Calculated properties

Task: estimate the B2GP-PLYP-D3(BJ)//ωB97X-D3(BJ) result for the gas-phase dissociative electron attachment e⁻ + GeH2(tBu) → GeH(tBu) + H⁻ (remark: not checked against measurements).
Answer: thermochemical threshold at 0 K 1.87 eV

Task: estimate the rev-vdW-DF2 result for a single Ir adatom on α-cristobalite SiO2(101) with 4.9 Cl per nm² (unreacted with the surface) (remark: the same calculation in r2SCAN+rVV10 missed its lab check; rests on an intact structure that is metastable against reacting with the surface).
Answer: adatom binding energy Eb, free-atom reference (positive = bound) 1.76 eV

Task: estimate the r²SCAN with semicore states result for an In atom (bonded to 5 O at 2.08 to 2.25 Å) in amorphous ternary oxide containing indium and zinc in a mole ratio of 2 to 1 (defect-free, quenched sample 2) (remark: such values missed their lab check, which had only other elements; a learned potential made the glass).
Answer: indium-115 quadrupolar coupling C_Q 201 MHz

Q: What does DFT-PBEsol give for wurtzite Al0.67Sc0.33N with B on 8.33% of the cation sites ((0001) film at +2% biaxial strain, one quasi-random Al28Sc16B4N48 cell) (remark: not checked against measurements)?
A: The longitudinal wave velocity along the c axis at constant electric displacement is 7.75 km s⁻¹.

Task: estimate the r²SCAN+rVV10 on r²SCAN geometries result for a-SiO2 with one OH per six Si and one extra Ru atom (mean over cells' lowest sites) (remark: not checked against measurements; the glass is a bond-switching model; inside a band).
Answer: ε(+3/+2) − Ev -0.44 eV

Task: estimate the DFT (r2SCAN) result for diffusion of the Re_Ir-V_Ir complex in fcc Ir (path: the lowest for long-range travel) (remark: a rival form or path lies close; the same calculation in PBEsol missed its lab check).
Answer: migration volume ΔVm = ∂Em/∂P 3.9 Å^3, biaxial strain sensitivity of the activation energy for migration, (111) plane, tension positive, signed minimum over orientations -167 meV/%, rate of change of the diffusion barrier with equibiaxial tensile strain in the (111) plane, highest value over orientations -107 meV/%, lowest (signed) strain coefficient of the migration energy among orientations, under uniaxial tension along [100] -194 meV/% and maximum strain derivative of the migration barrier over orientations, uniaxial stress along [100] (tensile strain positive) 36 meV/%

Task: estimate the hybrid DFT (HSE06) result for a Si atom (bonded to 4 O at 1.59 to 1.62 Å; 3.4 Å from the defect's centre; 2.4 Å into the amorphous SiO2 from the interface) at interstitial H (charge -1; 0.1 Å into the Si from the interface) in a stack of SiO2/Si(110) interface (remark: one small model of the interface).
Answer: ground-state IAO charge of Si 1.82 e

Q: What does scalar-relativistic PBE0 give for a two-atom system of uncharged Cl and Xe in free space (lowest electronic state found, head-on collision, by centre-of-mass energy) (remark: not checked against measurements)?
A: The internuclear separation at closest approach for E = 1 eV is 2.290 angstrom, the internuclear separation at closest approach for E = 3 eV is 2.065 angstrom, the internuclear separation at closest approach for E = 10 eV is 1.765 angstrom, the internuclear separation at closest approach for E = 30 eV is 1.469 angstrom, the internuclear separation at closest approach for E = 100 eV is 1.154 angstrom and the internuclear separation at closest approach for E = 300 eV is 0.857 angstrom.